A surface Ta atom (bonded to 10 Ta, and to N of the adsorbate; 0.1 Å above the adsorbate-free surface's top heavy atom) beside intact adsorbed aniline on bare (110)-oriented tantalum surface (coverage 0.81 per nm²) was studied in PBEsol ΔSCF on r²SCAN+rVV10 geometries (remark: its lab check passed, but had no case like this), where its core-level Ta 4f7/2 binding energy (from the Fermi level, calibrated to one measured line) equals 22.14 eV and its core-level Ta 4f7/2 binding-energy shift (relative to the substrate's own line) equals 0.58 eV. Within HSE06 ΔSCF on r²SCAN+rVV10 geometries, a Ta atom (in C10H31N5Ta; bonded to 5 N, and to O of the surface) of reacted Ta(NMe2)5 (turned into C10H31N5Ta (with H from the slab, on O)) on hydroxylated monoclinic ZrO2(-111), with 4.5 bridging OH per nm² (coverage 0.75 per nm²) (remark: its lab check passed, but had no case like this; its calibration, in a metal, may not carry over; other products may be lower; less sure for a transition metal in a compound) is found to have a core-level Ta 4f7/2 binding energy (from the vacuum level of the adsorbate-free surface, calibrated to one measured line) of 29.50 eV.